At the r²SCAN level, Th at the Σ11 (113)[1-10] symmetric tilt grain boundary in fcc Ir (substituting for Ir 1.3 Å from the boundary plane, one solute atom per 0.86 nm²) (remark: this method missed its lab check) shows a ΔE_seg (bulk Ir substitutional reference, negative = exothermic segregation) of -0.91 eV.